zircon-type ScAsO4 (I41/amd); G0W0 with spin-orbit coupling; calculated band gap: 6.9 eV
orthorhombic KC₃H (Imma); r2SCAN; calculated band gap: 0.0 eV
trigonal Zn₂CaAs₂ (P3̄m1); HSE06; calculated band gap: 1.3 eV
monoclinic TiLiSiN₃ (Cc); r2SCAN; calculated band gap: 2.4 eV
trigonal Mg₃AsP (P3m1); r2SCAN; calculated band gap: 1.5 eV
K2Zn3H8 (P4bm); HSE06; calculated band gap: 3.6 eV
triclinic SnCd₈Ag₁₆Ge₈S₃₁ (P1); r²SCANh; calculated band gap: 0.9 eV
rhombohedral W₃Zn₃O₈ (R3m), start: r²SCAN; GW (G0W0 from r²SCAN); calculated band gap: 1.9 eV
Al₂ZnO₄ spinel (Fd3̄m); HSEsol; calculated band gap: 6.1 eV
triclinic ZnMg₁₃Ge₁₄Sb₂₇P (P1); HSEsol; calculated band gap: 1.0 eV
(NH4)6Tl3Mg8OsF27 (R-3); HSE06; calculated band gap: 4.0 eV
tetragonal Li₄RbAsI₂ (P4/mmm); HSE06; calculated band gap: 2.4 eV
Ba6Al2Te3O18 (Immm); HSE06; calculated band gap: 3.3 eV
PbZn31Te32 (P-43m); r²SCAN+rVV10; calculated band gap: 1.2 eV
monoclinic ZnMg₂O₃ (C2/m); HSE06; calculated band gap: 5.0 eV
trigonal MgBa₂H₆ (P3̄m1); DD-r²SCANH with spin-orbit coupling; calculated band gap: 4.8 eV